Computed values

r²SCAN run on La2Pd5Au12 in R-3m, rhombohedral finished: interband ε2 at 3 eV = 12, interband ε2 at 5 eV = 5.8